First-principles data

We ran AM05 on Ti4GaSn (P-6m2) (remark: doubtful: it includes the strain energy of another functional's geometry) and found that its formation energy from the elements is -0.41 eV per atom.